We ran r²SCAN+rVV10 on the reaction Si-O + HCl → Si-Cl + H-O of one molecule with one Si-O bond in H-free amorphous silicon oxycarbide with 9 at.% C (Si$_{42}$C$_{10}$O$_{64}$ model) (molecule in place ahead of cleavage of one typical 1.66 Å bond, between the attacked Si center with 3 O and 1 C ligands and a leaving O shared by 2 Si at an angle of 129 degrees) (remark: the glass is a bond-switching model) and found that its r(Si_attacked–O_leaving) is 1.65 Å, its Si(attacked)–Cl(molecule) distance is 4.65 Å, its separation between the incoming molecule's Cl and the transferred H is 1.29 Å and its internuclear distance r from the migrating H to the leaving-group O is 3.56 Å.
When a nitrogen interstitial defect in W (Im-3m, #229) (p(N$_{2}$) = 1 bar, compound formation neglected) is calculated with RPBE on rescaled r²SCAN geometries (remark: the same calculation in r2SCAN missed its lab check on heats of solution), the log10 of the nitrogen solubility (atoms per host atom) at 100 °C is -28.3, the log10 of the nitrogen solubility (atoms per host atom) at 400 °C is -17.5 and the log10 of the nitrogen solubility (atoms per host atom) at 800 °C is -12.4.
When the aqueous cleavage of the Si-N bond of Si(NHSiH3)(NH2)2-NH2 (a cluster model of silicon nitride) by OH⁻ (3 further explicit waters, etchant at 1 mol/L, associative path) is calculated with B3LYP-D4/C-PCM (remark: this method missed its lab check; ωB97M-V's Si-N barriers are far below those from measured etch rates), the Gibbs free energy rise ΔG (25 °C, between the two barrier-defining points of ωB97M-V) is 73.6 kJ/mol.
We ran RPBE//rev-vdW-DF2 on H loss from cyclo[C(CC)CHCHC(CH)CHCH]* to the surface, giving cyclo[C(C)CHCHC(CC)CHCH]* + H*, on Ru(0001) and found that its activation energy (E$_{a}$) relative to the adsorbed reactant state is 0.61 eV.
We ran r2SCAN on interstitial F next to interstitial H in InGaZnO4 (P2/m) (Ga and Zn ordered in rows, charge 0) and found that its O Bader charge averaged over 3 atoms located 3.0 Å from the center of the defect is -1.30 e, its Bader charge of one Zn atom 3.0 Å from the defect center is 1.39 e, its Bader charge of one In atom 3.0 Å from the defect center is 1.92 e, its Bader charge of one Ga atom 3.1 Å from the defect center is 1.92 e, its Bader charge of one O atom 3.3 Å from the defect center is -1.31 e and its Bader charge of one O atom 3.4 Å from the defect center is -1.27 e.
We ran r²SCAN ΔSCF on r²SCAN+rVV10 geometries on a surface Ni atom (bonded to 6 Al and 4 Ni, and to Ga of the adsorbate; 0.2 Å below the adsorbate-free surface's top heavy atom; one of 2 alike) beside reacted GaEt3 (split into C4H10Ga (on Al and Ni) and C2H5 (on Al and Ni)) on bare, unpassivated (110) NiAl (adsorption density 1.08 nm⁻²) (remark: its lab check passed, but had no case like this; other products may be lower) and found that its nickel 2p3/2 electron binding energy below the Fermi level after calibration against a single experimental peak is 852.81 eV, its nickel 2p3/2 core-electron binding energy shift (ΔCEBE) from the same level in the substrate is -0.07 eV, its initial-state term of ΔE$_{B}$(Ni 2p3/2) relative to the substrate line is -0.12 eV and its Ni 2p3/2 XPS shift due to final-state effects, measured from the substrate's own peak is 0.05 eV.
When polar orthorhombic (Pca21) HfO$_{2}$ with Ce on 12.5% of the cation sites (stress-free, one Hf$_{28}$Ce$_{4}$O$_{64}$ SQS, homogeneous ferroelectric reversal, oxygen shifting across the cation planes via the Pbcm phase) is calculated with r2SCAN (remark: the same calculation in r2SCAN+rVV10 missed its lab check; real films switch at far lower fields), the intrinsic E$_{c}$ from the steepest slope of the path (forward) is 16.8 MV/cm and the intrinsic switching field from the maximum slope of the energy path, backward is 16.7 MV/cm.
We ran HSE06 on polar orthorhombic (Pca21) ZrO$_{2}$ with Mg on 3.12% of the cation sites and W on 3.12% of the cation sites (fully relaxed, single Zr$_{30}$MgWO$_{64}$ SQS) and found that its mean strain-clamped static permittivity, electronic plus ionic is 25.9, its static dielectric tensor component ε$_{11}$ at fixed strain, with 1 along the long axis a is 21.3, its ε$_{b}$ at fixed strain (static) is 27.7 and its clamped static relative permittivity along the polar axis c is 28.6.
We ran one-shot HSE06 on r²SCAN+rVV10 orbitals and geometries on an unsupported (110) nanosheet comprising 2 cationic layers of t-ZrO$_{2}$ (P42/nmc) (indices based on a 3.6 × 3.6 × 5.2 Å unit cell, F substituted for 2 O per 26 Å² on each face, 2 F per O removed) (remark: not checked against measurements; the film left that phase as it relaxed, and what it became depends on the search; the bare film was held to its symmetry) and found that its ΔE$_{rxn}$ per O exchanged for 2 F (clean-slab reference, HF consumed, H$_{2}$O formed, negative if favored) is -3.385 eV.
When the etch step *RhF + *F → RhF2(g) (the Rh is an adatom, and takes F from the terrace) on Rh(111) with 9.1 F per nm² on its terrace (0.99 nm² cell) is calculated with RPBE//r²SCAN+rVV10 (remark: not checked against measurements; another form of the site takes a further ligand with no barrier; its electronic state is in doubt; r2SCAN+rVV10's magnetism here may be an artefact), the activation energy E$_{a}$ is -0.03 eV and the activation energy of the reverse reaction, measured from the adsorbed products is 0.75 eV.
We ran RPBE//r²SCAN+rVV10 on the etch step *NH2 + *NH → *N + NH3(g) (NH3 forming from NH2 and a neighbouring NH; once the site has reacted with 3 HF) on bare GaN(10-10) (0.99 nm² cell) (remark: not checked against measurements; a better way to the gas may need less) and found that its energy required to desorb the volatile reaction product is 0.92 eV.
We ran r2SCAN on the complex formed by substitutional indium and substitutional gallium in Si (charge state 0) (remark: such values missed their lab check; one k-point can split like atoms by about 0.3 eV; the frozen core may make Si's shifts 10 to 20% too large) and found that its initial-state ΔBE(Si 2p) vs. defect-free crystal (single atom at r = 5.0 Å from defect center) is 0.05 eV.
When an In atom (bonded to 5 O; 3.47 Å from the defect) at an O vacancy holding one H (charge -1; as H on metal; the missing O was bonded to 2 In and 1 Ga; nearest metals Ga at 1.8 Å, In at 2.2 Å, In at 2.2 Å, Ga at 3.4 Å and In at 3.5 Å) in amorphous 2:3:1 indium-gallium-zinc oxide is calculated with HSE06 on r²SCAN geometries (remark: such values missed their lab check, which had only other elements; a learned potential made the glass; it may ionize in a larger cell; metals trap two of the electrons, and in HSE06 such forms are almost never as stable as charge +1; includes a lasting rearrangement of the glass), the ¹¹⁵In quadrupole coupling C_Q (eQV_zz/h) is -273 MHz.
We ran LAK on r²SCAN geometries on an O atom (bonded to 3 In and 1 Ga; 3.48 Å from the defect) at an O vacancy holding one H (charge -1; as H on metal; the missing O was bonded to 3 In and 1 Ga; nearest metals Ga at 1.4 Å, In at 2.0 Å, In at 2.5 Å, In at 3.6 Å and Ga at 3.9 Å) in amorphous 3:1:1 indium-gallium-zinc oxide (remark: such values missed their lab check; a learned potential made the glass; metals trap two of the electrons, and in HSE06 such forms are almost never as stable as charge +1) and found that its C_Q(¹⁷O) is 1.97 MHz.
When the metal atom (of those within 4 Å) whose 1s level changes most at an O vacancy (charge +2) in amorphous Ga-Zn-O with Ga:Zn = 1:1 is calculated with LAK ΔSCF on r²SCAN geometries (remark: not checked against measurements; a learned potential made the glass; some sites include a lasting rearrangement of the glass), the 1σ spread of the Zn 2p core-level binding-energy shift over 6 sites where that atom is Zn is 0.47 eV.
When the gas-phase dissociation RuCp(CO) → RuCp + CO is calculated with CCSD(T)//ωB97X-D3(BJ) (remark: not checked against measurements; some of this molecule's thresholds have a large triples correction), the energy required to break the bond at T = 0 K is 2.34 eV.
When the complex formed by a hydrogen interstitial defect and a carbon-on-silicon substitution in beta-Si$_{3}$N$_{4}$ (P6$_{3}$/m, #176) (spin-polarized, total moment 1 μB at charge state 0 and 0 μB at charge state -1, not the lowest-energy structure but a metastable one at charge state -1) is calculated with DD-r²SCAN (remark: one charge is never the lowest (negative U); it has rearranged away from the named sites; such values missed their lab check), the structural relaxation energy of the q = 0 state from the atomic positions of the q = -1 state is 1.72 eV, the Huang–Rhys factor S for relaxation in charge state 0 from the geometry of charge state -1 is 25, the effective phonon frequency ħΩ for charge state 0 in the 0/-1 configuration coordinate diagram is 65 meV, the structural relaxation energy of the q = -1 state from the atomic positions of the q = 0 state is 1.22 eV, the Huang–Rhys factor S for relaxation in charge state -1 from the geometry of charge state 0 is 15 and the effective phonon frequency ħΩ for charge state -1 in the 0/-1 configuration coordinate diagram is 74 meV.
We ran B2GP-PLYP-D3(BJ)//ωB97X-D3(BJ) on the gas-phase ion-pair formation e⁻ + BCl2(NMe2) → BCl2⁺ + NMe2⁻ + e⁻ (remark: not checked against measurements) and found that its minimum energy thermochemically required for the reaction at 0 K is 12.18 eV.
When a chromium-on-aluminum substitution in corundum (Al$_{2}$O$_{3}$) (uncharged, 3 unpaired electrons per defect, mean over crystal directions) is calculated with r²SCAN + T-matrix and Boltzmann transport (remark: this method missed its lab check; leaves out scattering by the defect's spin or reorientation), the number density of defects degrading the 300 K lattice thermal conductivity by 10% is 1.9e+20 per cm³.
When one added water molecule (whole or as two hydroxyls) in amorphous Ga-Zn oxide (Ga:Zn = 2:1) (at a site beside a void where it rests at charge 0 as two hydroxyls, with O bonded to Ga at 1.88 Å, Ga at 1.95 Å, and O bonded to Ga at 1.83 Å, Fermi level at the conduction band minimum, against water vapour) is calculated with r2SCAN (remark: a learned potential made the glass; not checked against measurements, and a related check on crystals missed; without dispersion; one site in one model; includes a lasting rearrangement of the glass), the E$_{f}$ (q = 0) is -1.05 eV.
We ran transition-state theory on rev-vdW-DF2//r²SCAN+rVV10 on the reaction OH* + aniline → NHPh* + H2O on hydroxylated hexagonal La2O3(0001), with 10.0 OH per nm² (1.20 nm² cell, gas at 10 Pa) (remark: this method missed its lab check on sticking probabilities; the slab has a lower form; the surface has many forms, and lower ones may exist) and found that its base-10 logarithm of the reactive sticking coefficient, 250 °C is -7.7.
When a Ga vacancy near the interface of Al2O3 on GaN(0001) (depth 4.2 Å in GaN, interface 2 = N-polar (000-1) GaN meeting Al$_{2}$O$_{3}$, 4 N nearest neighbours) is calculated with r2SCAN (remark: one site in one model; a metastable level in HSE06; the defect moves or rebonds away from this site; includes a wider rearrangement of the stack; not converged with the cell's size; the same calculation in HSE06 missed its lab check), the defect transition level (+3/+2) above E$_{V}$ of GaN is 0.68 eV.
We ran r²SCAN + T-matrix and Boltzmann transport on a boron interstitial defect in 4H-SiC (4H, q = +1, without phonon-carrier scattering, n$_{def}$ = 1×10²⁰ cm⁻³) (remark: this method missed its lab check on dopants that give free carriers; the defect's scattering is probably a little low) and found that its mean phonon scattering rate at 2 THz due solely to defect-induced IFC changes is 0.053 ns⁻¹, its mean phonon scattering rate at 3 THz due solely to defect-induced IFC changes is 0.35 ns⁻¹, its mean phonon scattering rate at 4 THz due solely to defect-induced IFC changes is 1.6 ns⁻¹, its mean phonon scattering rate at 6 THz due solely to defect-induced IFC changes is 49 ns⁻¹, its mean phonon scattering rate at 8 THz due solely to defect-induced IFC changes is 96 ns⁻¹ and its mean phonon scattering rate at 12 THz due solely to defect-induced IFC changes is 84 ns⁻¹.
When the reaction Rh(C2H4)(Cp)* → Rh(C2H4)* + (Cp)* on Al/Rh-terminated RhAl(110) is calculated with r²SCAN+rVV10//rev-vdW-DF2 (remark: this method puts whole depositions too far uphill), the reaction energy with each species adsorbed separately is 0.11 eV.